Simulation summary

At the r2SCAN meta-GGA level, orthorhombic rubidium aluminate (RbAlO2) (space group #61) shows a D_calc of 3.89 g/cm^3, an E_hull (compound itself excluded from the hull) of -161 meV/atom and a cohesive energy of 5.29 eV per atom. According to DFT (PBEsol), hexagonal ZnBe3V2(10-10) surface (space group #194) has a work function φ of 4.5 eV.